Compound; Symmetry; Case; Method; Remark; Result; experimental value
Sr2RhZn; R3m; -; DFT (LDA); -; formation energy from the elements -0.31 eV per atom; -
Sr2Hf3O8; C2/m; -; DFT (r2SCAN); -; orientationally averaged effective hole mass (harmonic average) 2.608 mₑ; -
LaC2; I4/mmm; on the lattice of EuC2; LDA+U; -; calculated band gap Eg 0.00 eV; unstrained LaC2 (tI6 (CaC2 type), I4/mmm): band gap 0 eV (a metal, no gap)
ordered Al0.5Ga0.5N; Pmn21; -; DFT-PBEsol; -; "transverse elastic wave velocity in the polycrystal 4.891 km/s; elastic Debye temperature θD 729.4 K"; -
BaTaP2; R-3m; -; DFT-PBEsol; -; formation energy from the elements -0.83 eV per atom; -
Mg2BeHgZn2TeS5; P1; -; DFT (r2SCAN); -; "highest Γ-point phonon frequency of the simulation cell 494.8 1/cm; Mg2BeHgZn2Te6–Mg2BeHgZn2S6 mixing energy (C2 endmembers as reference) 11.97 meV atom⁻¹"; -
CaLa2Hg3; P4/mmm; -; DFT (r2SCAN); -; DOS near EF (about ±0.2 eV) 0.907 states/eV per atom; -
CuSiO3; Pmma; uniaxially strained by -3% along [010]; rMS-RPBEl; not the ground state; total magnetic moment per atom 0.20 μB per atom; -
Cu2Ga2Se3S; C2; at 2 GPa; hybrid DFT (HSE06); -; average volume per atom 20.7 A^3/atom; -
Au2Ag8InSb; C2/m; at 10 GPa; TM; doubtful; DOS near EF (about ±0.4 eV) 0.231 states/eV per atom; -
YVS4; I41/amd; -; hybrid DFT (HSE06); -; calculated direct band gap 1.542 eV; -
In4GaAs4Sb; R3m; -; hybrid DFT (HSE06); -; average volume per atom 28.6 A^3/atom; -
SnGeTi2O6; Pm; -; rVV10; doubtful: the cell and its end members may not have kept one structure; SnTiO3–GeTiO3 mixing energy (P21/m endmembers as reference) 6.079 meV atom⁻¹; -
Ba2HgO3; R-3m; -; PET-OMat-S+D3(BJ) (machine-learned potential); -; "C44 5.86 GPa; polycrystalline Poisson's ratio ν (Hill average) 0.394; polycrystalline longitudinal sound velocity 3.438 km/s; transverse elastic wave velocity in the polycrystal 1.437 km/s; elastic Debye temperature θD 169.8 K"; -
BaMgGa; P4/nmm; -; DFT (r2SCAN); -; intrinsic resistivity at 300 K 51.5 μΩ·cm; -
BaLaPd2As2; P-3m1; -; DFT (r2SCAN); -; average volume per atom 24.3 A^3/atom; -
CsAuZnTe2; Cmme; -; optB88-vdW; -; calculated band gap Eg 1.53 eV; -
CsCl-type PdIn; -; uniaxially strained by -1.6% along [110]; DFT (r2SCAN); -; lowest optical phonon frequency at Γ (imaginary shown as negative) 132.2 1/cm; -
ordered Sc0.5Al0.5N; R3m; uniaxially strained by +1% along [0001]; optB88-vdW; -; calculated direct band gap 3.200 eV; -
CdTaN2; I41/amd; -; optB86b-vdW; -; formation energy from the elements -0.24 eV per atom; -
CdY2Ag; P4/mmm; biaxial ε∥ = +2.4%, (001) plane; WC; -; "DOS near EF (about ±0.2 eV) 0.932 states/eV per atom; Fermi-surface average of vF 3.008 10⁵ m/s; mean in-plane stress σ∥ (positive = tensile) 1.883 GPa"; -
Ti2Co; I4/mcm; -; RPA@r2SCAN; -; formation energy from the elements -0.18 eV per atom; -
InGa3Sb3As; Cm; -; DFT-PBEsol; -; formation energy from the elements -0.12 eV per atom; -
Co2AlGe2; P-3m1; +2% biaxial strain in the (0001) plane, other dimensions held; DFT (r2SCAN); -; "mean nearest-neighbour (NN) spacing 2.377 Å; shortest Ge–neighbor distance in the first coordination shell 2.352 Å; d_max from Ge to its first coordination shell 2.873 Å"; -